Calculated properties

## hexagonal close-packed Tc, at 20 GPa
PBEsol results
lattice parameter a: 2.674 Å
c: 4.274 Å
density: 12.29 g cm⁻³
⟨dNN⟩: 2.636 Å
distance from technetium to the closest atom in its first coordination shell: 2.636 Å
distance from Tc to its farthest first-shell neighbor: 2.674 Å
experiment: Tc (P63/mmc) at ambient pressure: density 11.49 g/cm³ (given as specific gravity); Tc (hcp, P63/mmc) at ambient pressure: a = 2.741, c = 4.397 Å

## ordered In0.8Ga0.2P (Cm), +1.5% biaxial strain in the (010) plane
LDA results
lattice parameter a: 13.67 Å
cell length b: 4.018 Å
c: 10.10 Å
density: 4.698 g cm⁻³
⟨dNN⟩: 2.466 Å
distance from indium to the closest atom in its first coordination shell: 2.522 Å

## ordered Zr0.5Ti0.5C (C2/m)
PBEsol results
lattice parameter a: 10.55 Å
cell length b: 3.186 Å
c: 5.503 Å
density: 5.948 g cm⁻³
⟨dNN⟩: 2.215 Å
β angle of the conventional unit cell: 99.86 °

## CuMnO2 (P4/mmm), at 6 GPa
PBE results
lattice parameter a: 2.916 Å
c: 4.666 Å
density: 6.298 g cm⁻³
⟨dNN⟩: 2.062 Å
distance from copper to the closest atom in its first coordination shell: 2.062 Å
distance from Cu to its farthest first-shell neighbor: 2.062 Å
experiment: CuMnO2 (crednerite, C2/m) at ambient pressure: density 5.34 g/cm³

## W2MoCrN4 (P-3m1), +0.75% uniaxial strain along [11-20]
PBEsol results
remark: doubtful
lattice parameter a: 2.821 Å
c: 11.01 Å
density: 12.46 g cm⁻³
⟨dNN⟩: 2.116 Å
distance from chromium to the closest atom in its first coordination shell: 2.080 Å
distance from Cr to its farthest first-shell neighbor: 2.085 Å

## ScBAs2 (Cm)
PBE results
lattice parameter a: 15.41 Å
cell length b: 3.452 Å
c: 8.264 Å
density: 4.872 g cm⁻³
⟨dNN⟩: 2.241 Å
β angle of the conventional unit cell: 106.9 °

## cubic MoF6 (Im-3m)
r2SCAN+rVV10 results
lattice parameter a: 6.262 Å
density: 2.839 g cm⁻³
⟨dNN⟩: 1.835 Å
experiment: a = 6.23 Å (body-centred cubic), density 2.88 g/cm³ (cubic, 278 K)

## ordered MnZr0.5Ti0.5O3 (R3), -1.5% biaxial strain in the (0001) plane
LDA results
lattice parameter a: 5.102 Å
c: 14.15 Å
density: 5.387 g cm⁻³
⟨dNN⟩: 1.961 Å
distance from titanium to the closest atom in its first coordination shell: 1.885 Å
distance from Ti to its farthest first-shell neighbor: 2.067 Å

## CuCo4AlSe8 (F-43m)
PBE results
lattice parameter a: 10.14 Å
density: 6.108 g cm⁻³
⟨dNN⟩: 2.396 Å

## CrB-type WB
r²SCAN results
lattice parameter a: 3.165 Å
cell length b: 8.465 Å
c: 3.098 Å
density: 15.58 g cm⁻³
⟨dNN⟩: 2.094 Å
distance from boron to the closest atom in its first coordination shell: 1.864 Å
experiment: a = 3.19 Å (oC8, on the paper's own axes), density 15.73 g/cm³ (orthorhombic high-temperature form)

## SnGeSiN4 (Cm), -1% biaxial strain in the (001) plane
PBEsol results
lattice parameter a: 10.10 Å
cell length b: 5.879 Å
c: 5.902 Å
density: 6.356 g cm⁻³
⟨dNN⟩: 1.892 Å
distance from nitrogen to the closest atom in its first coordination shell: 1.779 Å

## CoNiSi2 (Pmn2_1)
PBEsol results
lattice parameter a: 3.139 Å
cell length b: 5.165 Å
c: 5.718 Å
density: 6.226 g cm⁻³
⟨dNN⟩: 2.255 Å
distance from silicon to the closest atom in its first coordination shell: 2.241 Å

## HfNbTi2O8 (Pmmm)
r²SCAN results
lattice parameter a: 3.050 Å
cell length b: 6.651 Å
c: 6.681 Å
density: 6.067 g cm⁻³
⟨dNN⟩: 1.992 Å
distance from oxygen to the closest atom in its first coordination shell: 1.969 Å

## SrPbZr2O6 (Pmm2), -0.8% biaxial strain in the (010) plane
PBE results
lattice parameter a: 4.113 Å
cell length b: 8.373 Å
c: 4.230 Å
density: 6.535 g cm⁻³
⟨dNN⟩: 2.154 Å
distance from oxygen to the closest atom in its first coordination shell: 1.990 Å

## KBa2Fe3O6 (Fmmm)
PBE+U results
lattice parameter a: 8.923 Å
cell length b: 11.59 Å
c: 15.42 Å

## Be8NbCr3 (P3m1)
PBE results
lattice parameter a: 4.318 Å
c: 7.081 Å